Computed values

cubic Pb2BiTaO6 (Fm-3m, cubic) was studied in HSE06@PBE, where its theoretical smallest direct gap equals 1.683 eV.